Simulation summary

According to DFT (PBEsol), In2S2Se [C2] (remark: doubtful: it includes the strain energy of another functional's geometry) has a heat of formation of -0.52 eV atom⁻¹.
According to SCAN, GaPO4(100) [#82] (7.4 Å thin film) has a valence band maximum below the vacuum level of 8.96 eV.